Calculated properties

* NaCrTiS4 in Cm, at 10 GPa: TPSSh calculated band gap 0.73 eV
* orthorhombic FeAlGa in Fdd2, no. 43: PBEsol calculated band gap 0.17 eV